SevenNet-0 (machine-learned potential) gives a neutral zirconium vacancy defect (next to 4 N and 2 O) in Zr5N5O2 in C2/m (36-atom cell, chemical potentials of the pure elements) a formation energy E_f of 4.86 eV. PET-OMat-S (machine-learned potential) gives a neutral Hf vacancy (next to 6 C) in Hf2Ta2C3N in Pmmm (32-atom cell, from the pure elements) a formation energy E_f of 5.42 eV. r2SCAN+rVV10 gives a neutral magnesium vacancy defect in NiMg2O3 in P-3m1 (54-atom cell, chemical potentials of the pure elements) a formation energy E_f of 6.56 eV. r2SCAN gives neutral interstitial fluorine in NiRbBr3 in P63/mmc (30-atom cell, chemical potentials of the pure elements) (remark: not the ground state) a formation energy E_f of -0.36 eV. HSE06 gives neutral antisite indium on the aluminum sublattice (site 2 of 5) in Al5In2As5Sb2 in Cm (42-atom cell, chemical potentials of the pure elements) (remark: doubtful: it includes the strain energy of another functional's geometry) a formation energy E_f of 0.50 eV. r2SCAN gives a neutral magnesium vacancy defect in Sn4Mg2Sr in P-1 (28-atom cell, chemical potentials of the pure elements) a formation energy E_f of 0.48 eV. PBEsol gives neutral interstitial hydrogen in Pt3MnSb8 in R-3 (24-atom cell, chemical potentials of the pure elements) (remark: not the ground state) a formation energy E_f of -0.10 eV. PBEsol predicts that a neutral Ir vacancy in ScFeIrRh in F-43m (32-atom cell, from the pure elements) has a formation energy E_f of 1.09 eV. r2SCAN+rVV10 predicts that a neutral iron vacancy defect (site 2 of 2) in Fe2LaSi in R3m (32-atom cell, chemical potentials of the pure elements) has a formation energy E_f of 0.92 eV. r2SCAN+rVV10 gives neutral antisite cobalt on the iron sublattice in Co3FeMg2 in R-3m (24-atom cell, chemical potentials of the pure elements) a formation energy E_f of -0.14 eV. r2SCAN gives a neutral Pd vacancy (site 4 of 4) in V2Pd9Bi in P4/mmm (24-atom cell, from the pure elements) (remark: doubtful) a formation energy E_f of 1.31 eV. PET-OMat-S (machine-learned potential) predicts that a neutral antimony vacancy defect (9-fold site) in Ag2KCs3Sb2 in Pm (32-atom cell, chemical potentials of the pure elements) has a formation energy E_f of 2.20 eV. HSE06 predicts that neutral interstitial hydrogen in YCaNaF6 in P3 (27-atom cell, chemical potentials of the pure elements) (remark: doubtful: it includes the strain energy of another functional's geometry) has a formation energy E_f of 2.95 eV. OFR2 predicts that a neutral Pt vacancy in ScPtPdZn in I-4m2 (32-atom cell, from the pure elements) (remark: doubtful: it includes the strain energy of another functional's geometry) has a formation energy E_f of 2.50 eV. r2SCAN predicts that a neutral Zr vacancy in Zr2Nb2C3 in R-3m (28-atom cell, from the pure elements) has a formation energy E_f of 3.70 eV. PET-OMAD-S (machine-learned potential) predicts that a neutral platinum vacancy defect (site 1 of 7) in Pt7Ru5 in Cm (36-atom supercell, Pt-rich conditions) has a formation energy E_f of 1.70 eV. AM05 predicts that neutral interstitial copper in Mo2FeCsO8 in P-3 (36-atom cell, chemical potentials of the pure elements) (remark: not the ground state; doubtful: it includes the strain energy of another functional's geometry) has a formation energy E_f of 0.87 eV. r2SCAN predicts that a neutral germanium vacancy defect in In2Ag2GeSe6 in Cc (44-atom cell, chemical potentials of the pure elements) has a formation energy E_f of 2.62 eV. r2SCAN predicts that a neutral Ta-on-Mo antisite in a sheet of TaMoSe4 (36-atom cell, from the pure elements) has a formation energy E_f of -0.79 eV. PBEsol predicts that a neutral Y vacancy in Y2CuGeBi in P63/mmc (30-atom cell, from the pure elements) has a formation energy E_f of 3.98 eV. r2SCAN+SOC predicts that a neutral carbon vacancy defect (next to 3 Hf and 3 Nb) in Nb3TaHf2C6 in P-3m1 (48-atom cell, chemical potentials of the pure elements) (remark: doubtful) has a formation energy E_f of 1.10 eV. PET-MAD-S 1.6 (machine-learned potential) predicts that the neutral platinum self-interstitial in Pt4Zr3Si4 in Immm (33-atom cell, chemical potentials of the pure elements) has a formation energy E_f of 1.78 eV. PET-MAD-S 1.6 (machine-learned potential) gives a neutral As vacancy (3-fold site) in Ba2Pd3As3 in Immm (32-atom cell, from the pure elements) a formation energy E_f of 1.97 eV. HSE06 predicts that the neutral strontium self-interstitial in B1 SrS (32-atom supercell, S-rich conditions) (remark: doubtful: it includes the strain energy of another functional's geometry) has a formation energy E_f of 9.68 eV. MS-B86bl gives a neutral S interstitial in Cd4ZnSSe4 in R3m (30-atom cell, from the pure elements) (remark: doubtful: it includes the strain energy of another functional's geometry) a formation energy E_f of 1.74 eV. r2SCAN+rVV10 predicts that a neutral Ge-on-Ni antisite (site 4 of 5) in VNi14Ge in P4/mmm (32-atom cell, from the pure elements) (remark: doubtful: it includes the strain energy of another functional's geometry) has a formation energy E_f of 0.24 eV. HSE06 predicts that a neutral selenium vacancy defect (3-fold site) in Chevrel-phase SnMo6Se8 (30-atom cell, chemical potentials of the pure elements) (remark: doubtful: it includes the strain energy of another functional's geometry) has a formation energy E_f of 2.49 eV. r2SCAN gives neutral antisite sulfur on the tellurium sublattice (site 2 of 3) in Ag2BaSiSTe3 in P1 (32-atom cell, chemical potentials of the pure elements) (remark: doubtful: it includes the strain energy of another functional's geometry) a formation energy E_f of -0.75 eV. HSE06 predicts that a neutral B interstitial in Ba6AgN in R-3 (32-atom cell, from the pure elements) (remark: doubtful: it includes the strain energy of another functional's geometry) has a formation energy E_f of 0.06 eV. r2SCAN gives a neutral selenium vacancy defect (site 2 of 2) in Zn5MgSe2Te4 in P3m1 (36-atom cell, chemical potentials of the pure elements) a formation energy E_f of 3.58 eV. HSE06 gives a neutral Al vacancy in Ca3AuAl3Ge2 in P31m (27-atom cell, from the pure elements) (remark: doubtful: it includes the strain energy of another functional's geometry) a formation energy E_f of 1.43 eV. PBEsol gives a neutral zirconium vacancy defect (site 3 of 3) in Zr2HfN3 in P-6m2 (48-atom cell, chemical potentials of the pure elements) (remark: doubtful) a formation energy E_f of 4.49 eV.